Calculated properties

We ran HSE06 on GePb2C2Sn (space group I-4m2) and found that its electronic DOS in a window of about ±0.2 eV centered on the Fermi energy is 0.353 states/eV per atom.

We ran r2SCAN on Ni5CuSb2 (space group R-3m) (R-3m order with 100% unlike pairs) and found that its mean atomic volume is 12.8 Å³ per atom.

We ran GW (G0W0@r2SCAN) on Al7PAs2Sb4 (space group R3m) and found that its calculated minimum direct band gap is 1.340 eV.

When In6GaBi (space group P4/mmm) is calculated with PBEsol (remark: without LO-TO splitting), the maximum zone-center phonon frequency (no LO-TO splitting) is 113 cm^-1.

When C7H3ClN2O2 (space group P-1) (+2.25% biaxial strain in the (001) plane) is calculated with DD-RSH-CAM, the calculated band gap is 5.86 eV.

We ran PBEsol on YSO (space group Cm) and found that its mean atomic volume is 17.9 Å³ per atom.

We ran PET-OMAD-S+D3(BJ) (machine-learned potential) on TiSnPtS6 (space group R3) (remark: doubtful: it relaxed to a cell whose proportions differ from the given one's by over 8%; without LO-TO splitting) and found that its maximum zone-center phonon frequency (no LO-TO splitting) is 332 cm^-1.

When LiHg2GaSe4 (space group I-4) is calculated with PET-OMat-S+D3(BJ) (machine-learned potential) (remark: without LO-TO splitting), the maximum zone-center phonon frequency (no LO-TO splitting) is 380 cm^-1.

We ran HSE06+D3(BJ) on epsilon-O (space group C2/m) (at 6 GPa) and found that its calculated band gap is 1.46 eV.

We ran HSE06 on Cd2Zr3O8 (space group C2/m) (+1.5% biaxial strain in the (010) plane) and found that its calculated band gap is 4.66 eV.

When CoNiPt2 (space group Pmmm) (Pmmm order with 50% unlike pairs) is calculated with PBEsol+DMFT, the long-time d-shell moment in the paramagnet (maximum over sites) is 1.237 μB, the largest equal-time local magnetic moment of any d shell is 1.772 μB and the quasiparticle mass enhancement 1/Z is 2.330.

When Fe2AuPdNi4 (space group P4/mmm) is calculated with PBEsol+SOC, the electronic DOS in a window of about ±0.2 eV centered on the Fermi energy is 0.997 states/eV per atom, the largest on-site spin moment is 3.012 μB and the largest magnitude of the atomic orbital moment μL is 0.064 μB.

We ran LDA on MnZrO3 (space group R3c) (-0.75% biaxial strain in the (0001) plane) and found that its magnetic moment is 0.00 μB/atom.

When NaTaI6 (space group C2/m) is calculated with r2SCANh, the calculated minimum direct band gap is 1.885 eV.

When MnFe2Ge3 (space group Cmmm) is calculated with r2SCAN, the a-axis length is 4.987 Å, the unit-cell parameter b is 8.678 Å, the cell parameter along the c axis is 4.101 Å, the ρ is 7.194 g/cm³ and the avg. NN distance rNN is 2.496 Å.

When TiCr2Pt9 (space group P4/mmm) is calculated with PBEsol, the E_f is -0.46 eV/atom.